Calculations on the reaction O-H* + O-AlEt2* → (O)2AlEt* + C2H6 (later ligand exchange; following O-H* + AlEt3 → O-AlEt2* + C2H6; the grafted Al is bonded to one O and one OH of the surface) on amorphous Ta2O5 with 4.7 OH per nm² (1.27 nm² cell) with transition-state theory on HSE06-D3(BJ)//r2SCAN+rVV10 (remark: r2SCAN+rVV10 missed its lab check on barriers; one patch of a glass that a learned potential made) yield a base-10 logarithm of the barrier-crossing rate constant in s⁻¹ at 100 °C of -0.6, a base-10 logarithm of the barrier-crossing rate constant in s⁻¹ at 200 °C of 2.2, a base-10 logarithm of the barrier-crossing rate constant in s⁻¹ at 300 °C of 4.0 and a base-10 logarithm of the barrier-crossing rate constant in s⁻¹ at 400 °C of 5.3.
With transition-state theory on ωB97M-V//r2SCAN+rVV10, we obtain for the reaction O-H* + WF6 → O-WF5* + HF (first ligand exchange) on α-quartz SiO2(10-10) carrying 7.6 vicinal silanols per nm² of surface (1.31 nm² simulation cell) (remark: r2SCAN+rVV10 missed its lab check on barriers) a log10 of the rate coefficient in s⁻¹ for crossing the barrier out of the adsorbed state at 300 °C of 6.1 and a log10 of the rate coefficient in s⁻¹ for crossing the barrier out of the adsorbed state at 400 °C of 6.8.
With transition-state theory on HSE06-D3(BJ)//r2SCAN+rVV10 with a ωB97M-V cluster correction, we obtain for the reaction CH3* + H* → CH4(g) (recombinative desorption) at facing atoms of two dimer rows (Si-CH3 and Ge-H) on (2×1)-reconstructed Si(001) slab with the remaining surface sites capped by H atoms (computational cell spanning 2.36 nm^2) (remark: r2SCAN+rVV10 missed its lab check on barriers) a common logarithm of the barrier-crossing rate coefficient in s⁻¹ at 400 °C of -12.2, a common logarithm of the barrier-crossing rate coefficient in s⁻¹ at 600 °C of -6.5, a common logarithm of the barrier-crossing rate coefficient in s⁻¹ at 800 °C of -2.9 and a common logarithm of the barrier-crossing rate coefficient in s⁻¹ at 1000 °C of -0.4.
With transition-state theory on rev-vdW-DF2//r2SCAN+rVV10, we obtain for the reaction AsH2C(CH3)3(g) → AsHC(CH3)3* + H* (dissociative adsorption; AsHC(CH3)3 goes to the Ga atom and H to the As atom) at two top atoms that face each other across a trough (bare Ga and bare As) on bare GaAs(110) (1.35 nm² simulation cell) (remark: r2SCAN+rVV10 missed its lab check on barriers) a log10 of the rate coefficient in s⁻¹ for crossing the barrier out of the adsorbed state at 400 °C of 9.2, a log10 of the rate coefficient in s⁻¹ for crossing the barrier out of the adsorbed state at 550 °C of 9.9 and a log10 of the rate coefficient in s⁻¹ for crossing the barrier out of the adsorbed state at 700 °C of 10.3.
Calculations on the reaction F* + H* → HF(g) (recombinative desorption) at two bonded surface atoms (Ge-F and Ge-H) on otherwise H-terminated Ge(110) (1.36 nm² simulation cell) with transition-state theory on RPBE//r2SCAN+rVV10 (remark: r2SCAN+rVV10 missed its lab check on barriers) yield a base-10 logarithm of the barrier-crossing rate constant in s⁻¹ at 300 °C of -3.7, a base-10 logarithm of the barrier-crossing rate constant in s⁻¹ at 400 °C of -1.2 and a base-10 logarithm of the barrier-crossing rate constant in s⁻¹ at 500 °C of 0.7.
Calculations on the reaction N2H4 → NHNH2* + H* (dissociative adsorption) on bare Ta(110) surface (1.23 nm² simulation cell) with transition-state theory on RPBE//r2SCAN+rVV10 (remark: r2SCAN+rVV10 missed its lab check on barriers) yield a log10 of the rate coefficient in s⁻¹ for crossing the barrier out of the adsorbed state at 100 °C of 8.2, a log10 of the rate coefficient in s⁻¹ for crossing the barrier out of the adsorbed state at 200 °C of 9.1, a log10 of the rate coefficient in s⁻¹ for crossing the barrier out of the adsorbed state at 300 °C of 9.7 and a log10 of the rate coefficient in s⁻¹ for crossing the barrier out of the adsorbed state at 400 °C of 10.1.
Calculations on the reaction CH3* + H* → CH4(g) (recombinative desorption) at two bonded surface atoms (Ga-CH3 and Bi-H) on otherwise bare GaAs(110) (1.35 nm² simulation cell) with transition-state theory on r2SCAN+rVV10 (remark: this method missed its lab check on barriers) yield a base-10 logarithm of the barrier-crossing rate constant in s⁻¹ at 400 °C of 6.3, a base-10 logarithm of the barrier-crossing rate constant in s⁻¹ at 550 °C of 7.5 and a base-10 logarithm of the barrier-crossing rate constant in s⁻¹ at 700 °C of 8.3.
With transition-state theory on RPBE//r2SCAN+rVV10, we obtain for the reaction O-H* + O-Ti(OH)3* → (O)2Ti(OH)2* + H2O (condensation; following O-H* + TiCl4 → O-TiCl3* + HCl and then O-TiCl3* + H2O → O-TiCl2(OH)* + HCl and then O-TiCl2(OH)* + H2O → O-TiCl(OH)2* + HCl and then O-TiCl(OH)2* + H2O → O-Ti(OH)3* + HCl; the grafted Ti is bonded to two O of the surface) on anatase TiO2(001) ALD starting surface with 4.7 terminal hydroxyls (OH) per nm² (1.28 nm² simulation cell) (remark: not checked against measurements; the products lie above the transition state) a base-10 logarithm of the barrier-crossing rate constant in s⁻¹ at 100 °C of 7.1, a base-10 logarithm of the barrier-crossing rate constant in s⁻¹ at 200 °C of 8.2, a base-10 logarithm of the barrier-crossing rate constant in s⁻¹ at 300 °C of 8.9 and a base-10 logarithm of the barrier-crossing rate constant in s⁻¹ at 400 °C of 9.4.
Calculations on the reaction SiH3* → SiH2* + H* (decomposition of an adsorbed fragment; the group's H moves to a surface In atom that is two bonds from its site, and its Si atom bonds to a surface As atom that is bonded to its site) at two bonded surface atoms (In-SiH3 and As-H) on otherwise bare InAs(110) (1.57 nm² simulation cell) with transition-state theory on ωB97M-V//r2SCAN+rVV10 (remark: r2SCAN+rVV10 missed its lab check on barriers) yield a base-10 logarithm of the barrier-crossing rate constant in s⁻¹ at 400 °C of -1.5, a base-10 logarithm of the barrier-crossing rate constant in s⁻¹ at 550 °C of 0.9 and a base-10 logarithm of the barrier-crossing rate constant in s⁻¹ at 700 °C of 2.6.
With transition-state theory on RPBE//r2SCAN+rVV10, we obtain for the etch step *RuO3 + *O → RuO4(g) (the Ru is an adatom, and takes O from the terrace) on Ru(10-10) with its terrace covered by 1.1 O per nm² (in-plane supercell area: 0.92 nm2) (remark: not checked against measurements; a higher saddle may lie on the way; its electronic state is in doubt; r2SCAN+rVV10's magnetism here may be an artefact; the products lie above the transition state; the saddle may be that of another motion) a log10 of the first-order rate constant k (s⁻¹) for crossing the barrier at 25 °C of 2.8, a log10 of the first-order rate constant k (s⁻¹) for crossing the barrier at 250 °C of 7.1 and a log10 of the first-order rate constant k (s⁻¹) for crossing the barrier at 600 °C of 9.4.
With transition-state theory on r2SCAN+rVV10, we obtain for the reaction O-H* + BCl3 → O-BCl2* + HCl (first ligand exchange) on hydroxylated monoclinic HfO2(-111), with 2.3 terminal OH and 2.3 bridging OH per nm² (computational cell spanning 1.31 nm^2) (remark: this method missed its lab check on barriers; a higher saddle may lie on the way; other bonds change too; the products lie above the transition state; the saddle may be that of another motion) a common logarithm of the rate coefficient in s⁻¹ for reaction from the adsorbed state at T = 100 °C of 4.2, a common logarithm of the rate coefficient in s⁻¹ for reaction from the adsorbed state at T = 200 °C of 6.4, a common logarithm of the rate coefficient in s⁻¹ for reaction from the adsorbed state at T = 300 °C of 7.8 and a common logarithm of the rate coefficient in s⁻¹ for reaction from the adsorbed state at T = 400 °C of 8.8.
Calculations on the ligand transfer F* + AlCl(CH3)2 → Cl* + AlF(CH3)2, which hands Cl to a top Sn atom (originally bonded to 6 F) on SnF4 surface with (001) orientation (in-plane supercell area: 1.65 nm2) with transition-state theory on r2SCAN+rVV10 (remark: this method missed its lab check on barriers; a higher saddle may lie on the way; the products lie above the transition state) yield a log10 of the unimolecular rate constant in s⁻¹ at 150 °C, adsorbed state to transition state of 9.1, a log10 of the unimolecular rate constant in s⁻¹ at 250 °C, adsorbed state to transition state of 9.8 and a log10 of the unimolecular rate constant in s⁻¹ at 350 °C, adsorbed state to transition state of 10.2.